DFT results

- hydroxylated monoclinic HfO2(-111), with 2.3 terminal OH, 2.3 bridging OH and 2.3 H2O per nm², F atom (bonded to Hf of the surface; accepting 2 H bonds from O) of reacted HF (split into F (on Hf) and H (on O)), coverage 0.76 per nm²: HSE06 ΔSCF on r2SCAN+rVV10 geometries (remark: its lab check passed, but had no case like this; other products may be lower) F 1s BE (vs. E_vac of the adsorbate-free surface, one-point calibration to experiment) 689.36 eV
- clean β-Ga2O3(010) surface, F atom (in F4Mo; bonded to Mo, and to Ga of the surface; F-Mo 1.99 Å, F-surface Ga 1.94 Å) of reacted MoF6 (split into F4Mo (on Ga and O) and 2 × F (on Ga)), adsorption density 0.73 nm⁻²: HSE06 ΔSCF on r2SCAN+rVV10 geometries (remark: its lab check passed, but had no case like this; the surface is metastable, as it has a lower form; other products may be lower; less sure, as electrons probably drifted into a level that the hole pulls down) F 1s BE (vs. E_vac of the adsorbate-free surface, one-point calibration to experiment) 691.79 eV
- clean AlN(10-10) surface, F atom (in BF2; bonded to B, and to Al of the surface) of reacted BF3 (split into BF2 (on Al and N) and F (on Al)), adsorption density 1.08 nm⁻²: HSE06 ΔSCF on r2SCAN+rVV10 geometries (remark: its lab check passed, but had no case like this; other products may be lower) F 1s BE (vs. E_vac of the adsorbate-free surface, one-point calibration to experiment) 693.21 eV